Simulation summary

Q: What does r²SCAN+rVV10 give for AgPtSe2 in R3m?
A: The volume is 21.5 Å³/atom.

Q: What does r2SCAN give for Sr2VO4F in P21/c?
A: The formation energy is -3.33 eV/atom.

Task: estimate the r2SCAN result for the (0001) surface plane of Be3Al2C3 in P3m1.
Answer: surface energy 1.41 J/m2

Task: estimate the r²SCAN+U result for MoTcO5 in P-62m (remark: the magnetic order is undecided).
Answer: net magnetic moment 0.05 μB/atom

Task: estimate the r2SCAN result for NaZnBi6 in R-3.
Answer: density 8.03 g/cm³, energy above competing phases 125 meV/atom, cohesive energy 2.01 eV/atom and states at Fermi level 0.17 per eV per atom

Q: What does PBEsol+DMFT at 600 K with a fixed double counting give for chromium nitride (CrN) in P-6m2 (double counting: fixed, bands: pbesol, kelvin: 600)?
A: The magnetic ions' share of the states at the poorer edge of the gap by DMFT, taken as 0 if there is no gap or a wide band sets it is 0.00 %.

Task: estimate the r²SCAN+rVV10 result for Ti4CO2 in C2/m.
Answer: density 5.13 g/cm³, energy above competing phases 91 meV/atom, cohesive energy 6.66 eV/atom and states at Fermi level 0.61 per eV per atom

Task: estimate the HSE06 result for MnFeF5 in P2_1/c.
Answer: formation energy -2.77 eV/atom

Q: What does r2SCAN give for the (10-10) surface plane of V3Mn4C5 in P-3m1?
A: The surface energy is 1.89 J/m2.

Task: estimate the r2SCAN result for Cr5B in Pmmm.
Answer: density 6.53 g/cm³, energy above competing phases 49 meV/atom, cohesive energy 4.03 eV/atom and states at Fermi level 0.22 per eV per atom

Task: estimate the r²SCAN+rVV10 result for InTaS4 in P4122.
Answer: volume 23.8 Å³/atom

Task: estimate the r2SCAN result for CaZn3S4 in Pmn21.
Answer: density 3.67 g/cm³, energy above competing phases 39 meV/atom and cohesive energy 3.60 eV/atom

Q: What does r2SCAN give for HfNb2C3 in C2/m (no spin)?
A: The volume is 11.6 Å³/atom.

Task: estimate the r2SCAN result for Sr2MgAlN3 in P2_1/c.
Answer: formation energy -1.07 eV/atom

Q: What does an optimally tuned hybrid (PBE-based) give for Bi2OS2 in P4/nmm?
A: The tuned share of exact exchange at short range is 22.5 % and the spread of the Wannier function that it's tuned on is 2.84 Å².

Q: What does r²SCAN+rVV10 give for MoMnSb2 in P3m1?
A: The formation energy is -0.07 eV/atom.